Simulation summary

crystal & case & theory & remark & transition level above valence band of amorphous Si3N4 (+1/-1) [eV] \\
\hline
interstitial Na near the interface of SiO2 on Si3N4 & 4.4 Å into the amorphous Si3N4 from interface 2, bonded to 4 N at charge +1, bonded to 4 N at charge -1 & HISS & one site in one model; the same calculation in HSE06 missed its lab check & 2.80 \\